Computed values

Q: What does r²SCAN give for BaLaNi2P2 (P63/mmc)?
A: The ΔE_f is -1.1 eV per atom.

Q: What does HSE give for boron nitride (P6_3/mmc)?
A: The ΔE_f is -1.3 eV per atom.
Experiment gives it a formation enthalpy of -254 kJ/mol (hexagonal (graphite-like)).

Task: estimate the GGA-PBEsol result for B2 Pt4 Tc3 (R-3m).
Answer: ΔE_f -0.2 eV per atom

Q: What does r²SCAN give for Ce1 N2 Te1 Th1 (P4/nmm)?
A: The ΔE_f is -1.9 eV per atom.